Formula & Case & Functional & Length of the new Hf-Si bond in the product [Å] \\
\hline
Si(100)-(2×1) with H-Si-Si-H surface dimers & reaction Si-H* + HfCp(NMe2)3 → Si-Hf(C5H5)(NMe2)2* + HNMe2 (ligand exchange on a hydrogen-ended surface), A = 1.18 nm² per surface cell & r2SCAN+rVV10 & 2.82 \\